DFT results

We ran r²SCAN+rVV10 on (Sr, Hf) co-substituted perovskite BaTiO3 (1 Sr on Ba sites and 1 Hf on Ti sites per 8 formula units) (one quasi-random cell, stress-free, space group R3m) (remark: not checked against measurements) and found that its mean bond length of Ba is 2.842 Å, its shortest bond of Ba is 2.752 Å, its effective coordination number of Ba is 11.9, its largest displacement of Ba from its ideal site is 0.10 Å, its mean bond length of Sr is 2.791 Å and its shortest bond of Sr is 2.676 Å.